DFT results

trigonal BiCdF₆Rb [P312], on the lattice of RbHgBiF6
functional: r²SCAN
lowest zone-centre optic mode frequency (negative when imaginary): -46.90 cm-1
average electronic part of the relative permittivity: 2.196
direction-averaged n(0): 1.482
optical anisotropy Δn (n_e − n_o): -0.114